According to HSE, a boron–nitrogen divacancy (V_B–V_N) in cubic BN (boron nitride) in No. 216 (spin-1/2 center with charge -1, near-Cs symmetry) has an integrated spin density summed over all B sites of -0.01 electrons and an integrated spin density summed over all N sites of 1.01 electrons.
According to RPBE, a Si dangling bond (backed by three Si, a centre of the Pb family) near the interface of interface between Si2N2O and Si(001) (0.8 Å into the Si from interface 1, total charge 0, reaction: Si• + HF → Si-F + H) (remark: one path at one site in one model; the released atom ends up bonded, not free; an end point may not be fully relaxed; not checked against measurements) has a reverse barrier of 1.53 eV.
At the optB88-vdW//rev-vdW-DF2 level, W(CH3NCH2)(N(CH3)2)* on W(110) (remark: the same calculation in rev-vdW-DF2 missed its lab check) shows a reaction energy to form it from solid tungsten and gaseous CH4, NH3 and H2 of 1.46 eV.
According to harmonic transition-state theory on RPBE//rev-vdW-DF2, RhCl(PF3)* dissociation into RhCl* and PF3* on Rh(111) has a lg(k_fwd/s⁻¹) at 200 °C of 7.3, a lg(k_fwd/s⁻¹) at 300 °C of 8.3, a lg(k_fwd/s⁻¹) at 400 °C of 9.0 and a log10 of the backward rate constant in site⁻¹ s⁻¹ at 300 °C and unit coverages of 9.3.
At the r2SCAN on HSE06 geometries level, an interstitial titanium atom (Ti_i) in monoclinic hafnium oxide in No. 14 (charge +1, spin 1/2, about Ci symmetry, nucleus: O with 4 Hf at 2.14 to 2.24 Å, 4.81 Å from the atom with the most spin, mean of 2 alike) (remark: in a test radical the isotropic part was over 25% off the all-electron value) shows an a_iso(¹⁷O) of -1.24 MHz and a ¹⁷O dipolar hyperfine coupling T (A∥ = a_iso + 2T) of -0.28 MHz.
According to HSE, an interstitial ruthenium atom (Ru_i) in cubic gallium arsenide (lowest formation energy configuration for each q) has a (+/2+) CTL above the VBM of 0.24 eV, a dε(+2/+1)/dP, referenced to the VBM of 2 meV/GPa and a pressure dependence of the (+2/+1) level depth below EC, d(EC − ET)/dP of 116 meV/GPa.
At the rev-vdW-DF2 level, gaseous CuC6H18NSi2, the monomer of Cu4(hmds)4 (from the crystal with space group P2/c, 2 formula units per primitive cell) shows a total dipole moment μ_tot of 2.25 D.
According to r2SCAN with HSE06 band edges, a ruthenium substitutional on titanium (Ru_Ti) in macedonite (lead titanate) (remark: less sure for a partly filled d or f shell; a charge may not be stable; the host's gap is unsure) has a (+/2+) CTL above the VBM of 0.06 eV, a (+/2+) CTL below the CBM of 2.99 eV, a (−/0) CTL above the VBM of 1.97 eV, a (−/0) CTL below the CBM of 1.09 eV, a (2−/−) CTL above the VBM of 2.20 eV and a (2−/−) CTL below the CBM of 0.86 eV.
At the r2SCAN+rVV10 level, an yttrium substitutional on germanium (Y_Ge) in cristobalite-like germanium diselenide in No. 122 shows a shortest Y–Se bond length, q = +1 of 2.71 angstrom, an Y dopant offset from the lattice site at q = +1 of 1.89 angstrom, a shortest Y–Se bond length, q = -1 of 2.72 angstrom and an Y dopant offset from the lattice site at q = -1 of 0.03 angstrom.
At the transition-state theory on optB88-vdW//r2SCAN+rVV10 (no better than guessing on published processes) level, the initial uptake of tricarbonyl(trimethylenemethane)ruthenium after the inhibitor aniline (100 Pa; a full layer wherever it stays) on clean Ru(0001) compared with amorphous SiO2 with an OH density of 4.1 nm⁻² (p_precursor = 10 Pa) (remark: r2SCAN+rVV10 missed its lab check on sticking probabilities; first steps on ideal surfaces, not a film's selectivity; one patch of a glass that a learned potential made; the reference surface relaxed to a lower form; the slab has a lower form; this approach missed its lab check on selectivity; uptake on Ru(0001) may be too high) shows a log10 of the relative uptake rate on Ru(0001) versus SiO2 at 150 °C of 4.6.
At the transition-state theory on RPBE//r2SCAN+rVV10 level, the reaction O-H* + NbF5 → O-NbF4* + HF (first ligand exchange) on OH-terminated α-cristobalite SiO2(101) with 4.9 OH nm⁻² as single silanols (lateral cell size 1.63 nm²) (remark: r2SCAN+rVV10 missed its lab check on barriers; the products lie above the transition state) shows a log10 of the number of barrier crossings per second per free site from the gas at 1 Torr and 200 °C of -5.0, a log10 of the number of barrier crossings per second per free site from the gas at 1 Torr and 300 °C of -4.2, a log10 of the number of barrier crossings per second per free site from the gas at 1 Torr and 400 °C of -3.5, a log10 of the rate constant (s⁻¹) for reaction from the adsorbed state at 100 °C of 1.3, a log10 of the rate constant (s⁻¹) for reaction from the adsorbed state at 200 °C of 3.5 and a log10 of the rate constant (s⁻¹) for reaction from the adsorbed state at 300 °C of 5.0.
According to HSE06-D3(BJ)//r2SCAN+rVV10, the reaction [C4H10O3Si]H* + MoO2Cl2 → [C4H10O3Si]MoO2Cl* + HCl at a full inhibitor layer of butyltrihydroxysilane (bound by Si(nBu)(OH)3 + OH* → SiC4H11O3* + H2O; 3.6 per nm²) on non-crystalline Al2O3 with 7.2 surface OH groups per square nanometer (slab cell with a surface area of 1.11 nm²) (remark: not checked against measurements; an unconfirmed saddle; one patch of a glass that a learned potential made; the slab has a lower form) has a transition-state energy referenced to the reactants at infinite separation of 0.10 eV and an activation barrier from the adsorbed state of 0.87 eV.
According to ωB97M-V//ωB97X-D3(BJ), the gas-phase dissociation SnH3(OH)⁺ → SnH2(OH) + H⁺ (remark: not checked against measurements) has an E_diss at 0 K of 6.36 eV.
At the r2SCAN-D4//ωB97X-D3(BJ) level, gaseous Ir(Me-amd)(C2H4) (name: (N,N'-dimethylacetamidinato)(ethylene)iridium) (remark: not checked against measurements) shows a vertical ionisation energy (VIE) of 6.22 eV, an ionization energy (adiabatic) of 6.04 eV, an electron affinity (adiabatic) of 0.95 eV and a negative-ion vertical detachment energy of 1.48 eV.
According to rev-vdW-DF2 on r2SCAN+rVV10 geometries, one Sn atom on suspended single-layer 1H-WS2 with one O substituting for S on the upper side (remark: not checked against measurements; assumes that the spin changes freely) has a penetration barrier from above, relative to the landing site of 6.79 eV and an out-of-plane diffusion barrier across the sheet from the bottom side, from the landing site of 6.69 eV.
According to transition-state theory on optB88-vdW//r2SCAN+rVV10, the reaction Ru(tmm)(CO)3 → Ru(tmm)(CO)2* + CO* (Ru(tmm)(CO)3 = tricarbonyl(trimethylenemethane)ruthenium) at a full inhibitor layer of 2,2,6,6-tetramethyl-3,5-heptanedione (enol) (bound by Hthd → C11H19O2* + ½ H2; 1.3 per nm²) on Cu (111), bare (1.48 nm² slab cell, gas phase at 10 Pa) (remark: not checked against measurements; from a constrained structure, not a true saddle; the inhibitors move aside, over an unknown barrier; the product can fall back, so it assumes a further step that takes 1 s; the top may be a constrained point on the way into the layer; with estimated vibrations) has a common logarithm of the net per-site reaction rate in s⁻¹ at 150 °C, competition from other reactions ignored of -7.9, a common logarithm of the net per-site reaction rate in s⁻¹ at 250 °C, competition from other reactions ignored of -8.9 and a common logarithm of the net per-site reaction rate in s⁻¹ at 350 °C, competition from other reactions ignored of -9.6.
At the DD-r2SCAN level, the boron-phosphorus pair (B_C–P_Si) in 4H-silicon carbide (lowest formation energy configuration for each q) (remark: not checked against measurements) shows a lowest diagonal component of the elastic dipole tensor in its principal axes, for charge state +1 and a Fermi level at the valence band edge (positive if it swells the crystal) of -1.9 eV, a median eigenvalue of Pij for q = +1 and EF = Ev (positive = lattice expansion) of 4.2 eV and a largest principal value of the elastic dipole tensor in charge state +1 with the Fermi level at the VBM (positive for lattice expansion) of 7.6 eV.
At the r²SCAN level, a carbon substitutional on nitrogen (C_N) in beta-silicon nitride in No. 176 (C3 geometry, q = +1) shows a bond length r(C–N) in the defect centre of 1.729 angstrom and a net μ_spin of 0 μB.
According to PBE0-D3(BJ)//ωB97X-D3(BJ), gaseous Mn(allyl)2 (name: bis(allyl)manganese) (remark: not checked against measurements; a ground state's spin is unsure) has a vertical ionisation energy (VIE) of 6.25 eV, an ionization energy (adiabatic, cation rearranged) of 5.86 eV, an electron affinity (adiabatic) of 0.56 eV and a negative-ion vertical detachment energy of 0.83 eV.
According to r2SCAN+rVV10 with HSE06 band edges, a boron substitutional on tungsten (B_W) in 2H-tungsten diselenide (remark: this method missed its lab check) has a maximum stable charge state of 0.00 e and a lowest stable charge state of -2 e.
According to scalar-relativistic r2SCAN, an isolated pair of neutral Ba and La atoms (lowest electronic state found) has a highest occupied molecular orbital energy at a separation of 1.4 Å of -3.33 eV, a highest occupied molecular orbital energy at a separation of 1.5 Å of -3.56 eV, a highest occupied molecular orbital energy at a separation of 1.6 Å of -3.42 eV, a highest occupied molecular orbital energy at a separation of 1.8 Å of -3.18 eV, a highest occupied molecular orbital energy at a separation of 2 Å of -2.67 eV and a highest occupied molecular orbital energy at a separation of 2.2 Å of -2.43 eV.
At the PBEsol (partly with r2SCAN force constants) + T-matrix and Boltzmann transport level, interstitial Co in C in Fd-3m (charge -1, no free-carrier scattering, 1e20 defects/cm³) (remark: the same calculation in r2SCAN missed its lab check on dopants that give free carriers; from a small supercell, whose images affect the defect strongly) shows a lattice thermal conductivity at 300 K with defect scattering from force-constant changes only (defect mass neglected) of 472 W m-1 K-1.
According to r²SCAN, Al-substituting Mn at the [001] symmetric tilt Σ5 (310) grain boundary in CsCl-type RhAl (Γ = 1/0.84 atoms/nm²) (remark: not checked against measurements) has a change in ideal work of separation per segregant atom, Rice-Wang thermodynamic model, segregant at its most favourable site on either fracture surface (negative if embrittling) of 0.10 eV, a change in ideal work of separation per area, solute in its most stable free-surface site on either side of 0.02 J/m2 and a ΔE_seg,surf vs substitutional site in bulk RhAl, most stable site on either fracture surface, negative if bound of 0.03 eV.
At the r2SCAN+rVV10 on rescaled r2SCAN geometries level, one He atom captured by the N monovacancy in hexagonal TaN (tantalum nitride) in No. 187 (He next to 2 N and 4 Ta, including the vacancy's formation, He taken from He gas, removed N referred to the pure element) (remark: not checked against measurements) shows an energy of solution ΔE_sol (ZPE not included) of 8.91 eV and an energy of solution corrected for zero-point vibrations using r2SCAN frequencies of 9.01 eV.